{"compound": "Cu(111) (clean surface)", "system": "ordered monolayer of the sulfonic acid C10H5F17O3S (R-SO3H → RSO3* + ½ H2, R = 1H,1H,2H,2H-perfluorodecyl), packing density 2.6 molecules/nm², 1 per supercell", "method": "rev-vdW-DF2", "remark": "not checked against measurements", "reaction energy per molecule (from the uncoated surface and the gas, negative if favourable) [eV]": -1.53, "reaction energy per area (from the uncoated surface and the gas, negative if favourable) [eV/nm²]": -4.0, "work function of the uncoated surface [eV]": 5.08}